crystal  case  method  remark  result
the reaction AlH3(N(CH3)3)* → AlH3* + N(CH3)3* on Mo(110) precovered with 10.7 O per nm²  1.12 nm² cell  harmonic transition-state theory on RPBE//rev-vdW-DF2  the layer rearranges into a higher form than its reference, and a lower one may exist; an adsorbed state may be short-lived; it may split as it lands; the layer has a lower arrangement that the search missed; only an estimate, as no saddle converged; may be too fast, as any rise to the separated fragments isn't counted; further bonds break past the saddle  base-10 logarithm of the forward reaction rate constant in s⁻¹ at 200 °C 6.2; base-10 logarithm of the forward reaction rate constant in s⁻¹ at 300 °C 7.7; base-10 logarithm of the forward reaction rate constant in s⁻¹ at 400 °C 8.7
surface reaction SiF3_ads → SiF2_ads + F_ads on single-crystal Ir(100)  -  harmonic transition-state theory on rev-vdW-DF2  this method missed its lab check on barriers  base-10 logarithm of the forward reaction rate constant in s⁻¹ at 200 °C -0.3; base-10 logarithm of the forward reaction rate constant in s⁻¹ at 300 °C 2.0; base-10 logarithm of the forward reaction rate constant in s⁻¹ at 400 °C 3.6; 300 °C reverse rate constant per site at unit coverages, log10(k/s⁻¹) 8.5
H loss from cyclo[C(CHCH3)CH(O)CHCHCH]* to the surface, giving cyclo[C(CHCH2)CH(O)CHCHCH]* + H*, on Rh(100)  -  harmonic transition-state theory on RPBE//rev-vdW-DF2  -  base-10 logarithm of the forward reaction rate constant in s⁻¹ at 200 °C 7.3; base-10 logarithm of the forward reaction rate constant in s⁻¹ at 300 °C 8.3; base-10 logarithm of the forward reaction rate constant in s⁻¹ at 400 °C 8.9; 300 °C reverse rate constant per site at unit coverages, log10(k/s⁻¹) 6.0
reaction Al(CH3CH(CH2)CH3)3I* + Cu* → Al(CH3CH(CH2)CH3)2I* + Cu(CH3CH(CH2)CH3)* on Al/Cu-terminated η2-CuAl(001) (axes b < c < a)  -  harmonic transition-state theory on optB88-vdW//rev-vdW-DF2  the same calculation in rev-vdW-DF2 missed its lab check on barriers; DFT didn't follow the whole path  base-10 logarithm of the per-site forward rate constant in s⁻¹ at 200 °C and unit coverages 8.1; base-10 logarithm of the per-site forward rate constant in s⁻¹ at 300 °C and unit coverages 8.9; base-10 logarithm of the per-site forward rate constant in s⁻¹ at 400 °C and unit coverages 9.4; 300 °C reverse rate constant per site at unit coverages, log10(k/s⁻¹) 2.2
*CH3Cl → *CH3 + *Cl on the Hf/N-terminated HfN(100) facet  -  harmonic transition-state theory on optB88-vdW//rev-vdW-DF2  the same calculation in rev-vdW-DF2 missed its lab check on barriers  base-10 logarithm of the forward reaction rate constant in s⁻¹ at 200 °C 12.6; base-10 logarithm of the forward reaction rate constant in s⁻¹ at 300 °C 12.7; base-10 logarithm of the forward reaction rate constant in s⁻¹ at 400 °C 12.7; 300 °C reverse rate constant per site at unit coverages, log10(k/s⁻¹) -14.1; log10 of the probability of reaction per surface impingement from the gas at 300 °C 0.0
reaction cyclo[C(CHCH2)CHCHCHCH]* → cyclo[C(CCH2)CHCHCHCH]* + H* on Ru/Si-terminated CsCl-type RuSi(110) precovered with 14.4 Si per nm²  lateral cell area: 0.97 nm²  harmonic transition-state theory on RPBE//rev-vdW-DF2  the surface itself rearranges; the layer rearranges into a higher form than its reference, and a lower one may exist; the barrier may be too high, as the path starts above the reactants' lowest state  base-10 logarithm of the forward reaction rate constant in s⁻¹ at 200 °C -4.2; base-10 logarithm of the forward reaction rate constant in s⁻¹ at 300 °C -1.0; base-10 logarithm of the forward reaction rate constant in s⁻¹ at 400 °C 1.2
*Co(CO)4 → *Co(CO)3 + *CO on CoAl(110) (Al/Co-terminated, Co precoverage 17.6 nm⁻²)  lateral cell area: 0.91 nm²  harmonic transition-state theory on optB88-vdW//rev-vdW-DF2  the same calculation in rev-vdW-DF2 missed its lab check on clean surfaces' barriers; an adsorbed state may be short-lived; it may split as it lands; may be too fast, as any rise to the separated fragments isn't counted  base-10 logarithm of the forward reaction rate constant in s⁻¹ at 200 °C 9.5; base-10 logarithm of the forward reaction rate constant in s⁻¹ at 300 °C 10.1; base-10 logarithm of the forward reaction rate constant in s⁻¹ at 400 °C 10.5
reaction TaCp(NH)* → Ta(Cp)* + NH* on N-terminated ε-TaN(10-11)  -  harmonic transition-state theory on optB88-vdW//rev-vdW-DF2  the same calculation in rev-vdW-DF2 missed its lab check on barriers; no saddle was found on the path  base-10 logarithm of the forward reaction rate constant in s⁻¹ at 200 °C 8.6; base-10 logarithm of the forward reaction rate constant in s⁻¹ at 300 °C 9.6; base-10 logarithm of the forward reaction rate constant in s⁻¹ at 400 °C 10.2; 300 °C reverse rate constant per site at unit coverages, log10(k/s⁻¹) 9.3
Ni(CO)4* → Ni(CO)3* + CO* over NiSi(111) terminated by Ni and Si, Cl precoverage 5.2 nm⁻²  lateral cell area: 1.16 nm²  harmonic transition-state theory on r2SCAN+rVV10//rev-vdW-DF2  the same calculation in rev-vdW-DF2 missed its lab check on clean surfaces' barriers; an adsorbed state may be short-lived; the barrier may be far too high, as the path may not begin at the reactant's lowest pose; the layer rearranges into a higher form than its reference, and a lower one may exist; the search may have missed a lower arrangement of the layer; the barrier may be far too high, as the top wasn't joined to the reactant; no saddle, as the path falls straight to the products; may be too fast, as any rise to the separated fragments isn't counted  base-10 logarithm of the forward reaction rate constant in s⁻¹ at 200 °C 2.0; base-10 logarithm of the forward reaction rate constant in s⁻¹ at 300 °C 3.5; base-10 logarithm of the forward reaction rate constant in s⁻¹ at 400 °C 4.6
reaction Al(CH3)(Cp)* → Al(Cp)* + CH3* on Al/Rh-terminated RhAl(110)  -  harmonic transition-state theory on r2SCAN+rVV10//rev-vdW-DF2  the same calculation in rev-vdW-DF2 missed its lab check on barriers; an adsorbate's ring lies on the surface, and has nearly left its metal  base-10 logarithm of the forward reaction rate constant in s⁻¹ at 200 °C -0.6; base-10 logarithm of the forward reaction rate constant in s⁻¹ at 300 °C 2.0; base-10 logarithm of the forward reaction rate constant in s⁻¹ at 400 °C 3.8
H loss from adsorbed AlH(CH3)2 to give Al(CH3)2* and H* on the Al/Sc termination of Al3Sc(111) after preadsorption of 8.6 CH3/nm²  lateral cell area: 1.16 nm²  harmonic transition-state theory on rev-vdW-DF2  this method missed its lab check on clean surfaces' barriers  base-10 logarithm of the forward reaction rate constant in s⁻¹ at 200 °C 2.1; base-10 logarithm of the forward reaction rate constant in s⁻¹ at 300 °C 3.8; base-10 logarithm of the forward reaction rate constant in s⁻¹ at 400 °C 4.9; 300 °C reverse rate constant per site at unit coverages, log10(k/s⁻¹) 5.0; log10 γ (reaction probability per gas-phase collision with the surface, no blocking by the layer, 300 °C) -8.4
*PH3 → *PH2 + *H on the Co/Si-terminated CoSi2(110) facet  -  harmonic transition-state theory on RPBE//rev-vdW-DF2  -  base-10 logarithm of the forward reaction rate constant in s⁻¹ at 200 °C 3.8; base-10 logarithm of the forward reaction rate constant in s⁻¹ at 300 °C 5.3; base-10 logarithm of the forward reaction rate constant in s⁻¹ at 400 °C 6.4; 300 °C reverse rate constant per site at unit coverages, log10(k/s⁻¹) 6.0; log10 of the probability of reaction per surface impingement from the gas at 300 °C -3.2
reaction Ru(C6H6)(chd)* → Ru(cyclo[CH2CHCHCHCHCH])(C6H6)* + H* on Al-terminated RuAl(100) precovered with 1.2 chd per nm²  1.61 nm² cell, chd: 1,3-cyclohexadiene  harmonic transition-state theory on optB88-vdW//rev-vdW-DF2  the same calculation in rev-vdW-DF2 missed its lab check on clean surfaces' barriers; may be too fast, as any rise to the separated fragments isn't counted  base-10 logarithm of the forward reaction rate constant in s⁻¹ at 200 °C 0.1; base-10 logarithm of the forward reaction rate constant in s⁻¹ at 300 °C 2.2; base-10 logarithm of the forward reaction rate constant in s⁻¹ at 400 °C 3.7; log10 γ (reaction probability per gas-phase collision with the surface, no blocking by the layer, 300 °C) -7.2
reaction Ru(cymene)(chd)* → Ru(chd)* + cymene* on Ru(10-15)  chd: 1,3-cyclohexadiene, cymene: p-cymene  harmonic transition-state theory on r2SCAN+rVV10//rev-vdW-DF2  the same calculation in rev-vdW-DF2 missed its lab check on barriers; an adsorbate's ring lies on the surface, and has nearly left its metal; the barrier may be too low, as DFT didn't follow the whole path  base-10 logarithm of the forward reaction rate constant in s⁻¹ at 200 °C 6.0; base-10 logarithm of the forward reaction rate constant in s⁻¹ at 300 °C 7.1; base-10 logarithm of the forward reaction rate constant in s⁻¹ at 400 °C 8.0
reaction Si2Cl6* → 2 SiCl3* on Co/Si-terminated CoSi(100) precovered with 1.9 (Cp) per nm²  lateral cell area: 1.56 nm²  harmonic transition-state theory on RPBE//rev-vdW-DF2  the barrier may be far too high, as the path may not begin at the reactant's lowest pose; may be too fast, as any rise to the separated fragments isn't counted; the reactant is unbound in this method, so this means little  base-10 logarithm of the forward reaction rate constant in s⁻¹ at 200 °C -9.3; base-10 logarithm of the forward reaction rate constant in s⁻¹ at 300 °C -5.5; base-10 logarithm of the forward reaction rate constant in s⁻¹ at 400 °C -2.8
Al(CH3)Cl(ads) → AlCl(ads) + CH3(ads) on NiAl(100) with Al termination  -  harmonic transition-state theory on optB88-vdW//rev-vdW-DF2  the same calculation in rev-vdW-DF2 missed its lab check on barriers  base-10 logarithm of the forward reaction rate constant in s⁻¹ at 200 °C 7.6; base-10 logarithm of the forward reaction rate constant in s⁻¹ at 300 °C 8.4; base-10 logarithm of the forward reaction rate constant in s⁻¹ at 400 °C 9.0; 300 °C reverse rate constant per site at unit coverages, log10(k/s⁻¹) 3.8
CH3OH(ads) → CH3O(ads) + H(ads) on Al/Cu-terminated θ-CuAl2(101)  -  harmonic transition-state theory on optB88-vdW//rev-vdW-DF2  the same calculation in rev-vdW-DF2 missed its lab check on barriers  base-10 logarithm of the forward reaction rate constant in s⁻¹ at 200 °C 10.3; base-10 logarithm of the forward reaction rate constant in s⁻¹ at 300 °C 10.7; base-10 logarithm of the forward reaction rate constant in s⁻¹ at 400 °C 11.1; 300 °C reverse rate constant per site at unit coverages, log10(k/s⁻¹) 1.5; log10 of the probability of reaction per surface impingement from the gas at 300 °C -0.1
SiCl4(a) → SiCl3(a) + Cl(a) on Si-terminated NbSi2(10-12) predosed to a coverage of 5.2 I atoms/nm²  lateral cell area: 1.53 nm²  harmonic transition-state theory on r2SCAN+rVV10//rev-vdW-DF2  the same calculation in rev-vdW-DF2 missed its lab check on clean surfaces' barriers; the surface itself rearranges; may be too fast, as any rise to the separated fragments isn't counted  base-10 logarithm of the forward reaction rate constant in s⁻¹ at 200 °C -3.0; base-10 logarithm of the forward reaction rate constant in s⁻¹ at 300 °C -0.4; base-10 logarithm of the forward reaction rate constant in s⁻¹ at 400 °C 1.4; log10 γ (reaction probability per gas-phase collision with the surface, no blocking by the layer, 300 °C) -12.3
reaction Al(N(CH3)2)F2* → AlF2* + N(CH3)2* on Al-terminated D023-ZrAl3(110)  -  harmonic transition-state theory on rev-vdW-DF2  this method missed its lab check on barriers  base-10 logarithm of the forward reaction rate constant in s⁻¹ at 200 °C 4.7; base-10 logarithm of the forward reaction rate constant in s⁻¹ at 300 °C 6.2; base-10 logarithm of the forward reaction rate constant in s⁻¹ at 400 °C 7.3; 300 °C reverse rate constant per site at unit coverages, log10(k/s⁻¹) 6.4; log10 of the probability of reaction per surface impingement from the gas at 300 °C 0.0
*WCl5 + *H → *WCl4 + *HCl on tetragonal WSi2(112), Si-terminated, with 7.2 H/nm² preadsorbed  lateral cell area: 1.24 nm²  harmonic transition-state theory on optB88-vdW//rev-vdW-DF2  the same calculation in rev-vdW-DF2 missed its lab check on clean surfaces' barriers; the layer rearranges into a higher form than its reference, and a lower one may exist; the barrier may be too low, as DFT didn't follow the whole path; DFT didn't follow the whole path; may be too fast, as any rise to the separated fragments isn't counted  base-10 logarithm of the per-site forward rate constant in s⁻¹ at 200 °C and unit coverages -1.0; base-10 logarithm of the per-site forward rate constant in s⁻¹ at 300 °C and unit coverages 1.5; base-10 logarithm of the per-site forward rate constant in s⁻¹ at 400 °C and unit coverages 3.2
the reaction SiH3CH3* → SiH2CH3* + H* on Si-terminated C54-TiSi2(111) precovered with 3.7 N(CH3)2 per nm²  1.36 nm² cell  harmonic transition-state theory on optB88-vdW//rev-vdW-DF2  the same calculation in rev-vdW-DF2 missed its lab check on clean surfaces' barriers; the barrier may be too high, as the path starts above the reactants' lowest state; the layer rearranges into a higher form than its reference, and a lower one may exist  base-10 logarithm of the forward reaction rate constant in s⁻¹ at 200 °C 3.2; base-10 logarithm of the forward reaction rate constant in s⁻¹ at 300 °C 4.5; base-10 logarithm of the forward reaction rate constant in s⁻¹ at 400 °C 5.4; 300 °C reverse rate constant per site at unit coverages, log10(k/s⁻¹) 6.0; log10 γ (reaction probability per gas-phase collision with the surface, no blocking by the layer, 300 °C) -7.2
reaction SiHCl3* → SiHCl2* + Cl* on Si-terminated PtSi(011) (axes b < a < c) precovered with 3.8 PF3 per nm²  lateral cell area: 1.58 nm²  harmonic transition-state theory on r2SCAN+rVV10//rev-vdW-DF2  the same calculation in rev-vdW-DF2 missed its lab check on clean surfaces' barriers; the layer has a lower arrangement that the search missed; the barrier may be too high, as the path starts above the reactants' lowest state; the layer rearranges into a higher form than its reference, and a lower one may exist; the saddle is mainly another motion than the bond's breaking; may be too fast, as any rise to the separated fragments isn't counted  base-10 logarithm of the forward reaction rate constant in s⁻¹ at 200 °C 5.0; base-10 logarithm of the forward reaction rate constant in s⁻¹ at 300 °C 6.2; base-10 logarithm of the forward reaction rate constant in s⁻¹ at 400 °C 7.1; log10 γ (reaction probability per gas-phase collision with the surface, no blocking by the layer, 300 °C) -6.1
the reaction SiH2I2* → SiHI2* + H* on Ni-terminated δ-Ni2Si(100) (axes b < a < c) precovered with 13.4 Si per nm²  1.05 nm² cell  harmonic transition-state theory on rev-vdW-DF2  this method missed its lab check on clean surfaces' barriers; the surface itself rearranges  base-10 logarithm of the forward reaction rate constant in s⁻¹ at 200 °C 9.3; base-10 logarithm of the forward reaction rate constant in s⁻¹ at 300 °C 9.8; base-10 logarithm of the forward reaction rate constant in s⁻¹ at 400 °C 10.3; 300 °C reverse rate constant per site at unit coverages, log10(k/s⁻¹) -2.4; log10 of the probability of reaction per surface impingement from the gas at 300 °C -1.8
surface reaction WO2(C2H5)Cl(ads) + H(ads) → WO2Cl(ads) + C2H6(ads) on W(110)  -  harmonic transition-state theory on r2SCAN+rVV10//rev-vdW-DF2  the same calculation in rev-vdW-DF2 missed its lab check on barriers  base-10 logarithm of the per-site forward rate constant in s⁻¹ at 200 °C and unit coverages -4.0; base-10 logarithm of the per-site forward rate constant in s⁻¹ at 300 °C and unit coverages -0.9; base-10 logarithm of the per-site forward rate constant in s⁻¹ at 400 °C and unit coverages 1.2; 300 °C reverse rate constant per site at unit coverages, log10(k/s⁻¹) 1.6
SiH2I2(a) → SiH2I(a) + I(a) on Si-terminated Mo3Si(110) predosed to a coverage of 14.8 F atoms/nm²  lateral cell area: 1.35 nm²  harmonic transition-state theory on r2SCAN+rVV10//rev-vdW-DF2  the same calculation in rev-vdW-DF2 missed its lab check on clean surfaces' barriers; the surface itself rearranges; the layer rearranges into a lower form than its reference; an adsorbed state may be short-lived; it may split as it lands; the layer has a lower arrangement that the search missed; counts from the reactant's rearranged layer; the top may be too high, as its layer is in a higher form than the reactant's; may include a further rebuilding of the surface; only an estimate, as no saddle converged  base-10 logarithm of the forward reaction rate constant in s⁻¹ at 200 °C -11.8; base-10 logarithm of the forward reaction rate constant in s⁻¹ at 300 °C -7.7; base-10 logarithm of the forward reaction rate constant in s⁻¹ at 400 °C -4.9
the reaction MoO2Cl2* → MoO2Cl* + Cl* on Si-terminated tetragonal MoSi2(112) precovered with 7.3 H per nm²  1.24 nm² cell  harmonic transition-state theory on optB88-vdW//rev-vdW-DF2  the same calculation in rev-vdW-DF2 missed its lab check on clean surfaces' barriers; the surface itself rearranges; the layer rearranges into a higher form than its reference, and a lower one may exist; an adsorbed state may be short-lived; it may split as it lands; may be too fast, as any rise to the separated fragments isn't counted  base-10 logarithm of the forward reaction rate constant in s⁻¹ at 200 °C 10.6; base-10 logarithm of the forward reaction rate constant in s⁻¹ at 300 °C 11.0; base-10 logarithm of the forward reaction rate constant in s⁻¹ at 400 °C 11.2
reaction Ti(N(CH3)2)2Cl2* → Ti(CH3NCH2)(N(CH3)2)Cl2* + H* on Al-terminated γ-TiAl(110) precovered with 7.3 Cl per nm²  lateral cell area: 1.37 nm²  harmonic transition-state theory on rev-vdW-DF2  this method missed its lab check on clean surfaces' barriers; the surface itself rearranges; the layer rearranges into a lower form than its reference; the layer has a lower arrangement that the search missed; the barrier may be too high, as the path starts above the reactants' lowest state; counts from the reactant's rearranged layer; the top may be too high, as its layer is in a higher form than the reactant's; the search may have missed a lower arrangement of the layer; may include a further rebuilding of the surface; the layer is metastable; the barrier may be too low, as DFT didn't follow the whole path; may be too fast, as any rise to the separated fragments isn't counted  base-10 logarithm of the forward reaction rate constant in s⁻¹ at 200 °C 0.5; base-10 logarithm of the forward reaction rate constant in s⁻¹ at 300 °C 2.0; base-10 logarithm of the forward reaction rate constant in s⁻¹ at 400 °C 3.1
cyclo[C(O)CCH2CH2CHCCH2CH2](ads) + O(ads) → cyclo[C(O)CCHCH2CHCCH2CH2](ads) + OH(ads) on Pt(111)  -  harmonic transition-state theory on optB88-vdW//rev-vdW-DF2  the same calculation in rev-vdW-DF2 missed its lab check on barriers  base-10 logarithm of the per-site forward rate constant in s⁻¹ at 200 °C and unit coverages 2.9; base-10 logarithm of the per-site forward rate constant in s⁻¹ at 300 °C and unit coverages 4.7; base-10 logarithm of the per-site forward rate constant in s⁻¹ at 400 °C and unit coverages 6.0; 300 °C reverse rate constant per site at unit coverages, log10(k/s⁻¹) 0.7
reaction HfCpCl3* + Si* → HfCpCl2* + SiCl* on Si-terminated HfSi(210) (axes b < c < a)  -  harmonic transition-state theory on r2SCAN+rVV10//rev-vdW-DF2  the same calculation in rev-vdW-DF2 missed its lab check on barriers; no saddle, and the path may rise further  base-10 logarithm of the per-site forward rate constant in s⁻¹ at 200 °C and unit coverages 2.7; base-10 logarithm of the per-site forward rate constant in s⁻¹ at 300 °C and unit coverages 4.5; base-10 logarithm of the per-site forward rate constant in s⁻¹ at 400 °C and unit coverages 5.8; 300 °C reverse rate constant per site at unit coverages, log10(k/s⁻¹) 6.0
the reaction Al(CH3)3* → Al(CH3)2* + CH3* on Al-terminated Al3Ta(110) precovered with 15.1 F per nm²  1.4 nm² cell  harmonic transition-state theory on rev-vdW-DF2  this method missed its lab check on clean surfaces' barriers; the surface itself rearranges; the layer rearranges into a lower form than its reference; the layer has a lower arrangement that the search missed; counts from the reactant's rearranged layer; the top may be too high, as its layer is in a higher form than the reactant's; the search may have missed a lower arrangement of the layer; may include a further rebuilding of the surface; the path may rise further; only an estimate, as no saddle converged; may be too fast, as any rise to the separated fragments isn't counted  base-10 logarithm of the forward reaction rate constant in s⁻¹ at 200 °C 4.7; base-10 logarithm of the forward reaction rate constant in s⁻¹ at 300 °C 6.1; base-10 logarithm of the forward reaction rate constant in s⁻¹ at 400 °C 7.1
reaction Ni(tmeda)Cl2* + O* → Ni(CH3N(CH3)CH2CHN(CH3)CH3)Cl2* + OH* on Ni(111)  tmeda: tetramethylethylenediamine  harmonic transition-state theory on rev-vdW-DF2  this method missed its lab check on barriers; the barrier may be far too high, as the path may not begin at the reactant's lowest pose; only an estimate, as no saddle converged  base-10 logarithm of the per-site forward rate constant in s⁻¹ at 200 °C and unit coverages -5.9; base-10 logarithm of the per-site forward rate constant in s⁻¹ at 300 °C and unit coverages -2.7; base-10 logarithm of the per-site forward rate constant in s⁻¹ at 400 °C and unit coverages -0.4; 300 °C reverse rate constant per site at unit coverages, log10(k/s⁻¹) -7.4
elementary step Ti(CH3)Cl* → TiCl* + CH3* on Ti5Si3(0001) with mixed Si/Ti termination  -  harmonic transition-state theory on r2SCAN+rVV10//rev-vdW-DF2  the same calculation in rev-vdW-DF2 missed its lab check on barriers; run without spin, with rev-vdW-DF2's change with spin added; the program warned about an electronic state  base-10 logarithm of the forward reaction rate constant in s⁻¹ at 200 °C 5.5; base-10 logarithm of the forward reaction rate constant in s⁻¹ at 300 °C 6.7; base-10 logarithm of the forward reaction rate constant in s⁻¹ at 400 °C 7.6; 300 °C reverse rate constant per site at unit coverages, log10(k/s⁻¹) 2.6